First-principles data

Q: What does DFT (PBE) give for Li₂Sn₅ [P4/mbm, tetragonal] (remark: doubtful: it includes the strain energy of another functional's geometry)?
A: The energy of formation is -0.2 eV/atom.

Task: estimate the r²SCAN+rVV10 result for In₃Sb₃Se₄Te₅ [Cm, monoclinic].
Answer: computed band gap 0.0 eV

Task: estimate the DFT (LDA) result for PbZrO₂Se [P4/mmm, tetragonal] (at 15 GPa).
Answer: volume 16 Å³/atom

Task: estimate the DFT (r2SCAN) result for Fe₃Co₂Ni [P3̄m1, trigonal] (remark: doubtful: it includes the strain energy of another functional's geometry).
Answer: energy of formation -0.1 eV/atom